Computed values

fcc Rh Σ7 (321)[-111] symmetrical tilt boundary containing Mo, 0.81 nm² per solute atom | DFT (PBEsol) (remark: the same calculation in r2SCAN missed its lab check) | segregation energy at the most stable site, relative to a substitutional site in bulk Rh (negative = favorable segregation) -0.02 eV